1. cubic Ca6VS8 in #225: r2SCAN net moment 0.07 μB per atom